With HSE06-D3//r2SCAN+rVV10, we obtain for NH3 adsorbed on silanol-terminated α-quartz SiO2(0001), 9.7 geminal Si–OH nm⁻² (intact molecule, surface coverage 0.70 nm^-2) (remark: the same calculation in r2SCAN+rVV10 missed its lab check) an adsorption energy (negative if bound) of -0.60 eV.

With ωB97M-V//r2SCAN+rVV10, we obtain for SiF2 on am-HfO2 with a surface OH concentration of 6.7×10¹⁴ cm⁻² (intact molecule, surface coverage 0.84 nm^-2) (remark: not checked against measurements; one small patch, and a learned potential made the glass) an adsorption energy (negative if bound) of -1.29 eV.